Calculated properties

According to r2SCAN+rVV10, a surface Si atom (bonded to 3 Si, and to N of the adsorbate; 0.3 Å below the adsorbate-free surface's top heavy atom; one of 2 alike) beside reacted N2H4 (split into 2 × NH2 (on Si)) on bare Si(100), with buckled dimers (p(2×2)) (coverage 0.85 per nm²) (remark: other products may be lower) has a shortest Si-Si bond distance of 2.36 Å, a longest Si–Si bond length of 2.41 Å and a silicon–nitrogen bond distance to the adsorbate of 1.73 Å.